Computed values

When cubic CoRh7 in Fm-3m, cubic is calculated with HSE06 hybrid DFT (remark: not the ground state), the incompressibility is 262 GPa.